DFT results

r²SCAN molecular dynamics predicts that a knocked-on oxygen atom in aluminum oxide (corundum, PKA CN = 4 (Al), N = 190 atoms, T = 0 K, impulse ~3° off a bond (toward that ligand) and 3° off a PKA→ligand vector, polar angle 120° from c, impact parameter b = 0.1 Å for the Al atom 1.9 Å ahead) (remark: this method missed its lab check in oxides) has a TDE for any surviving defect of 41.0 eV and a displacement threshold energy Ed for creating a Frenkel pair of any atom of 41.0 eV.
r²SCAN molecular dynamics gives a knocked-on silicon atom in silicon in Fd-3m, cubic (PKA bonded to 4 Si, 144-atom supercell, T = 0 K, recoil about 3° off [311] and 32° from the direction to a bonded neighbor, impact parameter 1.2 Å with the Si atom 2.0 Å ahead) (remark: not checked against measurements; the damage lies in a narrow window, as a stronger kick left none; may be too low, as the damage wasn't relaxed) a TDE for any surviving defect of 11.4 eV.